Computed values

revPBE0 run on Be2Ge2P3Sb (C2) finished: calculated band gap = 1.73 eV
DFT-PBEsol run on TaFeMg2O6 (R3), neutral O-site vacancy (VO) (site 1 of 2), 40-atom cell (remark: not the ground state) finished: calculated widest gap near the Fermi level = 0.406 eV, calculated gap between filled and empty levels = 0.000 eV
HSE06+D3(BJ) run on Bi2Sr3Se6 (R-3m), substitutional Ge impurity at the Bi site (GeBi), 1 in 6 (remark: doubtful) finished: calculated widest gap near the Fermi level = 0.701 eV
MACE-MPA-0 (machine-learned potential) run on WCrN2 (Cm), substitutional Fe impurity at the Cr site (FeCr), 1 in 8 finished: substitution energy = 0.51 eV
MACE-MPA-0 (machine-learned potential) run on Au5Ag2In3 (C2/c) finished: volume = 20.2 Å³ per atom
PBEsol+DMFT run on L12 TiNi3 (Pm-3m) finished: largest lasting moment of a d shell in the paramagnet = 0.093 μB, largest instantaneous moment of a d shell = 1.613 μB, mass enhancement of the quasiparticles = 1.196
DFT-PBEsol run on GaInAuCa (C2/m) finished: density of states within about 0.2 eV of the Fermi level = 0.315 states/eV per atom, shear modulus (Hill average) = 39.39 GPa, Young's modulus (Hill average) = 99.39 GPa, Poisson's ratio (Hill average) = 0.262, longitudinal speed of sound in a polycrystal = 3.836 km/s, transverse speed of sound in a polycrystal = 2.179 km/s
HSE06+D3 run on BiSb3S8 (Cm) finished: mean distance from Bi to its 5 nearest neighbours = 2.754 Å, mean distance from Sb to its 5 nearest neighbours = 2.685 Å
DFT (r2SCAN) run on Pd9Cr2Sb (P4/mmm), neutral antisite Sb on the Pd sublattice (SbPd) (site 1 of 4), 24-atom cell finished: density of states within about 0.4 eV of the Fermi level = 0.870 states/eV per atom, spin polarisation near the Fermi level = 41.33 %, largest spin moment on one atom = 3.522 μB
DFT (LDA) run on MAX-phase GaNb2C, substitutional Ge impurity at the C site (GeC), 1 in 8 (remark: doubtful: it includes the strain energy of another functional's geometry) finished: substitution energy = 4.02 eV
optB88-vdW run on Pd8NbTi2(001) surface (C2/m), 6.0 Å film (remark: doubtful: it includes the strain energy of another functional's geometry) finished: surface energy = 2.00 J/m²
HISS run on CoLaPoO6(11-20) surface (P312), 5.2 Å film finished: net moment = 0.22 μB per atom